| crystal | functional | remark | surface-diffusion hop rate per path, lowest-barrier direction, 25 °C [s⁻¹] | surface-diffusion hop rate per path, lowest-barrier direction, 100 °C [s⁻¹] | surface-diffusion hop rate per path, lowest-barrier direction, 250 °C [s⁻¹] | surface-diffusion hop rate per path, lowest-barrier direction, 400 °C [s⁻¹] |
|---|---|---|---|---|---|---|
| single Ag atom adsorbed on Rh(111) | transition-state theory on RPBE with PBEsol's prefactor | the same calculation in r2SCAN+rVV10 missed its lab check on barriers; only a scale, as the barrier is under 3 kT | 9.1e+10 | 1.6e+11 | 2.9e+11 | 4e+11 |
| single Co adatom on the Mo_0.75Mg_0.25 top layer of Mo(110) | transition-state theory on r2SCAN+rVV10 | not checked against measurements; functionals disagree on its spin; the added element's arrangement is assumed | 4.4e-05 | 0.13 | 1200 | 180000 |